tetragonal VO2 (vanadium dioxide) in I4/m, no. 87, (100) slab, 5.0 Å thin film / HSE03 / maximum atom-resolved spin moment: 1.267 Bohr magnetons
WVO4 in P-421m, (001) surface, 11.1 Å film / HISS / maximum atom-resolved spin moment: 1.932 Bohr magnetons
trigonal Cr2NbMoN4 in P3m1, no. 156, neutral point defect N_i, supercell size: 32 atoms / HSE06 (remark: doubtful) / maximum atom-resolved spin moment: 2.775 Bohr magnetons
face-centered cubic thulium / HSE06 / maximum atom-resolved spin moment: 1.025 Bohr magnetons / electronic density of states near the Fermi level (within about 0.2 eV): 0.398 states/eV per atom / electron spin polarization in an energy window around E_F: 13.60 %; vs experiment: Tm (hexagonal, P63/mmc): ordered moment 7 μB (for Tm, neutron diffraction)
rhombohedral NaCrSe2 in R3m, no. 160, (11-20) slab, 9.3 Å thin film / HSE06 / maximum atom-resolved spin moment: 3.243 Bohr magnetons
tetragonal MnSe (manganese selenide) in P4/nmm, no. 129 / SOGGA / maximum atom-resolved spin moment: 3.847 Bohr magnetons
MnZn2WO6 in R3 / vdW-DF (remark: not the ground state) / maximum atom-resolved spin moment: 4.411 Bohr magnetons
cubic calcium metasilicate perovskite, point defect Co_Ca, doped with 25% cobalt / r2SCAN (remark: doubtful: the cell's symmetry or starting geometry may have kept it from a lower structure) / maximum atom-resolved spin moment: 2.742 Bohr magnetons
YScO3 in Pnma, Re substituting for Sc, 1 in 8 / PBEsol (remark: doubtful: two programs disagree under PBEsol) / maximum atom-resolved spin moment: 1.106 Bohr magnetons
monoclinic Na3Cu2SbO6 in C2/m, no. 12 / GAM (remark: not the ground state) / maximum atom-resolved spin moment: 0.532 Bohr magnetons
orthorhombic VNbO4 in Pmma, no. 51 / WC / maximum atom-resolved spin moment: 1.602 Bohr magnetons
monoclinic MgCu2V2O8 in C2/m, no. 12 / HSE06 (remark: not the ground state) / maximum atom-resolved spin moment: 0.728 Bohr magnetons
rhombohedral FrCrSe2 in R3m, no. 160 / r2SCAN / maximum atom-resolved spin moment: 3.246 Bohr magnetons
rhombohedral AgCuF6 in R-3, no. 148, (11-20) slab, 10.5 Å thin film / HISS (remark: doubtful) / maximum atom-resolved spin moment: 1.326 Bohr magnetons
triclinic MnBiAsO5 in P-1, no. 2 / PBEsol / maximum atom-resolved spin moment: 4.176 Bohr magnetons
orthorhombic TlMnCl3 (thallium manganese chloride) in Pnma, no. 62, (001) slab, 14.4 Å thin film / EV93 / maximum atom-resolved spin moment: 4.504 Bohr magnetons
cubic rubidium hexafluorotitanate in Fm-3m, no. 225, point defect S_F, 1 in every 24 substituted / HISS (remark: doubtful: the result may have an error that comes from the set-up or the analysis) / maximum atom-resolved spin moment: 0.687 Bohr magnetons
GdBiO4 in P21/c, (001) surface, 11.6 Å film / r2SCAN / maximum atom-resolved spin moment: 6.913 Bohr magnetons
orthorhombic Zn3NiO4 in Cmmm, no. 65 / PBEsol+U (remark: not the ground state) / maximum atom-resolved spin moment: 1.733 Bohr magnetons
RaSrNiWO6 in F-43m / PBEsol (remark: not the ground state) / maximum atom-resolved spin moment: 1.603 Bohr magnetons
trigonal Ga3NPAs in P3m1, no. 156, neutral point defect V_As (site 1 of 2), supercell size: 36 atoms / optPBE-vdW / maximum atom-resolved spin moment: 0.201 Bohr magnetons
RbVBr3, (10-10) thin film, thickness ≈ 13 Å / HSE06 / maximum atom-resolved spin moment: 2.662 Bohr magnetons
monoclinic MnPtSe3S in Pm, no. 6 / SCAN+rVV10 (remark: doubtful: the cell isn't fully relaxed) / maximum atom-resolved spin moment: 3.312 Bohr magnetons / mixing energy relative to MnPtSe4 and MnPtS4 in the P2/m structure: 6.436 meV atom⁻¹
behoite (BeH2O2), point defect P_O (site 2 of 2), 1 in every 16 substituted / MS-B86bl (remark: doubtful: the result may have an error that comes from the set-up or the analysis) / maximum atom-resolved spin moment: 0.367 Bohr magnetons